Compound & Space group & Case & Functional & Remark & Result \\
\hline
gaseous In(CH3)3 & - & - & HSE06-D3(BJ)//r²SCAN+rVV10 & only r2SCAN+rVV10 has a lab check's verdict & dimer formation energy from two monomers per dimer, negative if bound -0.36 eV \\
ZrN & Fm-3m & Al migration by the vacancy mechanism, on N's site, paired with a vacancy of N & DFT-r2SCAN & - & Bader charge of Al in the lowest-energy configuration -0.73 e; magnetic moment of Al in the lowest-energy state 0.0 μB; relaxation volume Ω$_{rel}$ of the lowest-energy state 14.7 Å³; minimum Al-Zr distance in the ground state 2.43 Å \\
the gas-phase reaction WF6 + Si(CH3)(OSiH3)3 → W(CH3)F5 + SiF(OSiH3)3 & - & second reactant: a molecular model of a methyl; surface modeled: a low-k organosilicate & r²SCAN-D4//ωB97X-D3(BJ) & not checked against measurements & ΔH‡ (298 K, singlet path, vs. separated reactants) 208.6 kJ mol⁻¹ \\
gaseous BH2I & - & name: iodoborane & PBE0-D3(BJ)//ωB97X-D3(BJ) & - & IE_v 9.82 eV; adiabatic ionization potential 9.77 eV \\
KAu4Sn6 & Fddd & r2SCAN structure, axes a < b < c & PBEsol + Boltzmann transport with a constant relaxation time & the same calculation in r2SCAN missed its lab check on Hall coefficients for a constant mean free path; so anisotropic that a polycrystal's value can lie far from the mean & ordinary Hall coefficient R$_{0}$ at 295 K in a weak field parallel to a (negative for electron-like carriers) 6.29 ×10⁻¹⁰ m³/C; ordinary Hall coefficient for B ∥ b and ω$_{cτ}$ ≪ 1 at 295 K (R$_{H}$ < 0 for electrons) 10.7 ×10⁻¹⁰ m³/C; low-field ordinary Hall coefficient R$_{H}$ at 295 K for B ∥ c 2.79 ×10⁻¹⁰ m³/C; directionally averaged low-field Hall coefficient R$_{0}$ at T = 295 K 6.59 ×10⁻¹⁰ m³/C \\
SiN(C(CH$_{3}$)(NCH$_{3}$))(CH$_{3}$)* on NiSi$_{2}$(111) (Si-terminated) & - & - & rev-vdW-DF2 & this method missed its lab check & E$_{f}$ (vs. CH$_{4}$(g), NH$_{3}$(g), SiH$_{4}$(g), H$_{2}$(g)) 3.23 eV \\
the aqueous cleavage of the Si-N bond of Si(NH2)3-N(CH3)SiH3 (a cluster model of SiCN) by HF & - & 3 further explicit waters, etchant at 1 mol/L, associative path & ωB97M-V/SMD//B3LYP-D4 & this method missed its lab check; the change with temperature is unreliable; probably overstates the barrier, as another protonated group would leave first; ωB97M-V's Si-N barriers are far below those from measured etch rates & Gibbs energy of activation at 80 °C taken as the largest increase from the reactants or any preceding minimum 46.4 kJ mol⁻¹; log₁₀(k$_{TST}$/s⁻¹) per bond (80 °C, [etchant] = 1 M) 6.0 \\
the reaction MoO2F2(g) + SiH(CH3)3(g) → Mo(s) + SiF2(g) + 2 CO(g) + 7/2 H2(g) + CH3(g) & - & - & rev-vdW-DF2 & this method missed its lab check, putting depositions too far uphill & reaction energy without zero-point or thermal corrections 6.61 eV; reaction free energy ΔG(T = 200 °C, p$_{i}$ = 1 bar for each gas) 2.32 eV; reaction free energy ΔG(T = 300 °C, p$_{i}$ = 1 bar for each gas) 1.59 eV; reaction free energy ΔG(T = 400 °C, p$_{i}$ = 1 bar for each gas) 0.86 eV \\
Mo/Si-terminated tetragonal MoSi$_{2}$(110) surface with an adsorbed OH layer & - & lateral cell area: 1.25 nm² & optB88-vdW//rev-vdW-DF2 & not checked against measurements; at best metastable in rev-vdW-DF2; lies above a mixture of thinner and denser layers in rev-vdW-DF2 & mean reaction energy per adsorbate for forming the adlayer from H$_{2}$O(g) and H$_{2}$(g), at 12.0 nm⁻² -0.73 eV \\
a-InGaZnO$_{4}$ & - & O atom (bonded to 1 Ga and 2 Zn; 3.07 Å from the defect) at an O vacancy (charge 0; the missing O was bonded to 3 In and 1 Zn; nearest metals In at 1.7 Å, Zn at 1.7 Å, In at 2.3 Å, In at 2.6 Å and Ga at 3.6 Å) & LAK on r²SCAN geometries & such values missed their lab check; a learned potential made the glass & electric quadrupole coupling constant C_Q of the O-17 nucleus 4.90 MHz \\
scandium-doped o-Hf$_{0.5}$Zr$_{0.5}$O$_{2}$ (Pbcn), dopant content 6.25% of cation sites, compensating oxygen-vacancy content 1.56% of oxygen sites & - & polar-phase (001) in-plane lattice, ε$_{∥}$ = -2%, this phase in its lowest-energy epitaxial orientation, single quasirandom Hf$_{15}$Zr$_{15}$Sc$_{2}$O$_{63}$ supercell & r²SCAN+rVV10 & - & effective coordination number of O 2.9; mean bond distance of O to its bonded neighbours 2.078 Å \\
dimerized Si$_{0.5}$Ge$_{0.5}$(100) (2×1) precovered with one H per dimer atom and loaded with an additional 0.8 HCl per nm² & - & recoil ejection of Cl from the surface, one trajectory with 4.99 eV imparted along the outward normal to the topmost atom, Cl, held to the surface by 1 Cl-Si bond, 1.22 nm² surface cell at 0 K & r²SCAN molecular dynamics & - & force on Cl at 10.19 fs (positive back toward the surface) 2.48 eV/Å; force on Cl at 22.48 fs (positive back toward the surface) 2.22 eV/Å; force on Cl at 35.68 fs (positive back toward the surface) 1.79 eV/Å; force on Cl at 53.28 fs (positive back toward the surface) 1.11 eV/Å; force on Cl at 77.48 fs (positive back toward the surface) 0.42 eV/Å \\
amorphous 2:2:1 indium-gallium-zinc oxide & - & In atom (with a share of the trapped electrons; neighbours O at 2.18, 2.19, 2.22, 2.25 and 2.32 Å; nearest metal In at 2.86 Å; 4.14 Å from the defect) at interstitial H (charge -1; as a hydroxyl; nearest metals Ga at 2.3 Å, In at 2.4 Å, In at 2.4 Å, Zn at 2.5 Å and Ga at 2.5 Å) & HSE06 ΔSCF on r²SCAN geometries & not checked against measurements; a learned potential made the glass; it may ionize in a larger cell; metals trap two of the electrons, and in HSE06 such forms are almost never as stable as charge +1; without the cell's charged background, about 0.2 eV higher per unit of positive charge & In 3d chemical shift in binding energy, referenced to the average of all In sites in the defect-free film -0.82 eV \\
Ta(110) (clean surface) & - & reaction BuSH → SH* + C4H9* (BuSH = butanethiol), slab cell with a surface area of 1.23 nm² & RPBE//r²SCAN+rVV10 & r2SCAN+rVV10 missed its lab check on barriers; a lower path may exist & activation barrier from the adsorbed state 0.82 eV; energy of the transition state with respect to the separated reactants 0.03 eV \\
splitting of chemisorbed CH$_{3}$C(C)CH$_{3}$ into adsorbed CH$_{3}$C(C)CH$_{2}$ and a hydrogen adatom on Si-terminated Mo$_{5}$Si$_{3}$(110) & - & - & rev-vdW-DF2 & this method missed its lab check & intrinsic activation energy of the surface step, from the adsorbed reactant 1.03 eV \\
Cl-doped β-Ga$_{2}$O$_{3}$ (C2/m, 1.67% of O sites substituted, 9.5×10²⁰ cm⁻³) & - & periodic array of neutral dopants, site beside 3 Ga (1 of them tetrahedral), at the undoped r2SCAN lattice, no spin-orbit coupling & DFT-r2SCAN & not checked against measurements & rms electron–defect scattering matrix element of the dopant multiplied by supercell volume Ω, for q = 0.67 Å⁻¹ at 1.19 eV from the conduction band edge 31 eV Å³ \\
reaction Sn(SH)$_{2}$(g) → Sn(SH)(g) + SH(g) & - & - & ωB97M-V//ωB97X-D3(BJ) & not checked against measurements & bond cleavage energy at 0 K 3.07 eV \\
(101)-oriented alpha-cristobalite SiO$_{2}$ with 4.9 Q3 Si-OH surface sites per nm² & - & band of the C-C stretch of CH3 bonded to C (mixed with the rock of CH3 bonded to C; 2 modes per cell) at the reacting site after the step O-H* + Mo(NtBu)2(NMe2)2 → O-Mo(NtBu)2(NMe2)* + HNMe2, A$_{cell}$ = 1.6 nm² & r²SCAN+rVV10 & not checked against measurements; the product may have lower forms & IR intensity per cell with the field normal to the surface 0.7 km/mol \\
TiO$_{2}$ (amorphous) & - & one Ne atom, most stable location in one simulation box, center-to-nearest-atom distance in undisturbed glass: 2.39 Å, shortest contact: Ne···O 2.51 Å & r²SCAN on r²SCAN+rVV10 geometries & not checked against measurements; a learned potential made the glass & gas insertion energy E$_{ins}$ (w.r.t. the free gas, negative for binding) 0.31 eV \\
h-BN & P63/mmc & In on B's site & G0W0@r²SCAN + r²SCAN+rVV10 relaxation energies & a charge may not be stable; the host's gap may be too narrow; not converged with the cell's size; not checked against measurements & charge-state transition level (0/-) referenced to the VBM 4.40 eV; charge-state transition level (-/2-) referenced to the VBM 4.36 eV \\
MgCl$_{2}$ (bulk) & R-3m & etch reaction MgCl2(s) + 2 HCOOH(g) → Mg(HCOO)2(g) + 2 HCl(g) & HSE06-D3(BJ)//r²SCAN+rVV10 & only r2SCAN+rVV10 has a lab check's verdict & ΔE$_{rxn}$ per atom removed (overall reaction) 2.41 eV \\
HF attack on a Si(OH)$_{3}$-NHCH$_{3}$ cluster representing SiCN with Si–N bond rupture in aqueous medium & - & explicit solvation by 3 further H2O, 1 mol dm⁻³ etchant, by an associative mechanism & LC-ωPBE-D3(BJ)/SMD//B3LYP-D4 & this method missed its lab check & ΔG$_{RC}$ relative to isolated reactants (T = 25 °C) -8.9 kJ mol⁻¹; first transition-state free energy referenced to the reactants at infinite separation (silicon–fluorine bond formation, 25 °C) 3.6 kJ mol⁻¹; Gibbs free energy of the intermediate (adduct) relative to the separated reactants at 25 °C -51.2 kJ mol⁻¹; Gibbs energy of the Si–N cleavage transition state (TS2) at 25 °C measured from the reactants at infinite separation -23.8 kJ mol⁻¹; G(product complex) − G(separated reactants) at 25 °C -61.3 kJ mol⁻¹ \\
am-HfO$_{2}$ with a surface OH concentration of 6.7 per nm² & - & O atom (in ClMoO2; bonded to Mo) of the adsorbed product of the step O-H* + MoO2Cl2 → O-MoO2Cl* + HCl, surface coverage 0.84 nm⁻² & HSE06 ΔSCF on r²SCAN+rVV10 geometries & not checked against measurements; one small patch, and a learned potential made the glass; the product may have lower forms & O 1s binding energy minus that of O bonded to Mo in gaseous MoO$_{2}$Cl$_{2}$ -3.00 eV \\
MoOCl$_{4}$ on the Si(100)-(2×1):Cl surface, one Cl on every dimer atom & - & adsorbed without dissociation, 0.85/nm² & RPBE-D3//r²SCAN+rVV10 & not checked against measurements; the gap nearly closes, so it's sensitive to the cell and method & E$_{ads}$ (negative for stable adsorption) -0.39 eV \\